Ta5Sn (Cmmm) was studied in AM05, where its density of states within about 0.2 eV of the Fermi energy equals 0.724 states/eV per atom.
Within HSE06, Ba2HfTaO6 (P4/mmm) (under biaxial strain of +2% in the (110) plane) is found to have a density of states within about 0.2 eV of the Fermi energy of 0.169 states/eV per atom.
Within MVS, MgHg2SeTe2 (Immm) is found to have a density of states within about 0.2 eV of the Fermi energy of 0.223 states/eV per atom.
TaMoCo3Cu (R3m) was studied in HSE06, where its density of states within about 0.2 eV of the Fermi energy equals 0.505 states/eV per atom, its spin polarization near the Fermi level equals -21.23 % and its maximum atom-resolved spin moment equals 2.158 Bohr magnetons.